DFT results

Formula, Space group, System, Functional, Result
orthorhombic Cd2ZnSe2S, #36, "Al substituting for Zn, at the defect's most favorable μ limit", r2SCAN+rVV10 with HSE06 band edges, "defect formation energy ΔH_D,q (q = +1, E_F = E_V) -1.49 eV; defect formation energy ΔH_D,q (q = 0, E_F = E_V) 0.52 eV"
gallium monoarsenide (GaAs), -, "migration of the S_As–V_As pair, q=-2", r2SCAN meta-GGA, E_m (3D) 3.12 eV